Within r2SCAN+rVV10, the c-BN(110)/rhombohedral Bi2Se3(0001) interface is found to have a separation work of 0.35 J/m^2, a shortest film–substrate distance of 3.12 Å and an interface dipole Δ of 0.21 eV.